r²SCAN run on F7NpRb3 (space group Cm, monoclinic) finished: total magnetic moment per atom = 0.00 μ_B/atom
r²SCAN+U run on Ba3O9Pu2Sc (space group P3m1, trigonal) finished: total magnetic moment per atom = 0.07 μ_B/atom
r²SCAN run on Hf3Zr3MnTe2 (space group P-62m) finished: total magnetic moment per atom = 0.24 μ_B/atom
r²SCAN run on Pt2RuV (space group Pmmn, orthorhombic) finished: total magnetic moment per atom = 0.16 μ_B/atom
r²SCAN+U run on CrMo2O8Tl (space group Pnma, orthorhombic) finished: total magnetic moment per atom = 0.00 μ_B/atom
r²SCAN+rVV10 run on Cl3FOs (space group Pmma, orthorhombic) finished: total magnetic moment per atom = 0.00 μ_B/atom
r²SCAN run on Cr2CoIr5 (space group Amm2) finished: total magnetic moment per atom = 0.10 μ_B/atom
r²SCAN run on LaVOSe2 (space group C2/m) finished: total magnetic moment per atom = 0.00 μ_B/atom
r²SCAN run on Ti6Co2N (space group P21/c) finished: total magnetic moment per atom = 0.00 μ_B/atom
r²SCAN run on SrFe4Al8 (space group I4/mmm) finished: total magnetic moment per atom = 0.64 μ_B/atom
r²SCAN run on Ce2Ni2Zn (space group Immm, orthorhombic) finished: total magnetic moment per atom = 0.00 μ_B/atom
r²SCAN run on Co2ScZn10 (space group Cmcm, orthorhombic) finished: total magnetic moment per atom = 0.00 μ_B/atom
r²SCAN+U+rVV10 run on MoOF3 (space group Cm) finished: total magnetic moment per atom = 0.00 μ_B/atom
r²SCAN run on CrIrRhW (space group Pmmm, orthorhombic) finished: total magnetic moment per atom = 0.00 μ_B/atom
r²SCAN run on V3Cr2Al (space group P4/mmm) finished: total magnetic moment per atom = 0.00 μ_B/atom
r²SCAN+U run on NbO12Rb4U3 (space group Im-3m, cubic) finished: total magnetic moment per atom = 0.00 μ_B/atom